Within r2SCAN+rVV10, C₁₀H₁₀Br₂Cl₄CuN₂ in C2/c is found to have an opposite-spin valence band edge below the VBM of 0.07 eV and an energy separation between the spin-up and spin-down conduction band minima of 1.65 eV.

spinel Y₂ZnS₄ was studied in DFT (r2SCAN), where its EFG V_zz (Y) equals 2.03 ×10²¹ V/m², its η_Q(Y) equals 0.00, its EFG V_zz (Zn) equals 0.00 ×10²¹ V/m², its EFG V_zz (S) equals 6.86 ×10²¹ V/m², its η_Q(S) equals 0.00 and its magnitude of e²qQ/h at the S site equals 11.5 MHz.

Ag₂Ni₂RhO₆ in C2/m was studied in r2SCAN+U, where its net magnetization equals 0.09 μB/atom.

Ti₃O₄ in Fmm2 was studied in r2SCAN+U, where its hull distance equals 65 meV/atom and its D_calc equals 4.70 g/cm³.